Computed values

harmonic transition-state theory on RPBE//rev-vdW-DF2 run on reaction CHCHC* → CHC* + CH* on Ni-terminated δ-Ni2Si(100) (axes b < a < c) precovered with 15.3 Si per nm², supercell area of 1.05 nm² (remark: the surface itself rearranges) finished: log10 of the forward rate constant in s⁻¹ at 200 °C = -8.0, log10 of the forward rate constant in s⁻¹ at 300 °C = -4.3, log10 of the forward rate constant in s⁻¹ at 400 °C = -1.6, common logarithm of the rate constant of the back reaction in s⁻¹ per site, at 300 °C and unit coverages = -5.6
PBEsol run on α-cristobalite SiO2(101) surface with 4.9 single silanol groups per nm², band of the Si-O stretch of O bonded to Al and Si (mixed with the bend of OH bonded to Al and Si; one mode per cell) at the reacting site after the step O-SiMe3* + AlMe2(OiPr) → O-AlMe(OiPr)* + SiMe4 (earlier: SiMe3(NMe2) binds at O-H and loses NMe2 as HNMe2), 1.6 nm² surface cell (remark: such values missed their lab check in r2SCAN+rVV10; the product may have lower forms) finished: wave number (harmonic) = 1086 cm^-1
r²SCAN on r²SCAN+rVV10 geometries run on unsupported (001) nanosheet comprising 6 cationic layers of antipolar Pbca-HfO2, orientation indexed to a 10.0 × 5.2 × 5.0 Å cell, clean slab, 1 substitutional Ti at Hf sites in each 52 Å² lateral cell, dopants in cation layer 1 from the surface (remark: the same calculation in r2SCAN+rVV10 missed its lab check) finished: segregation energy, E(Ti at this site) − E(Ti at film center) = -1.047 eV per Ti
r²SCAN+rVV10 run on substrate-free brookite-type TiO2 film ((010) orientation, 6 cation layers), reference cell for hkl: 9.2 × 5.4 × 5.1 Å, adsorbate loading per face: 2 HF per 47 Å² (remark: not checked against measurements; these methods wrongly put other TiO2 phases below rutile) finished: total energy minus the energies of bulk rutile (P42/mnm) and isolated HF at 0 K = 22.7 meV per cation, energy of the bulk counterpart above bulk rutile (P42/mnm) = -15.8 meV per cation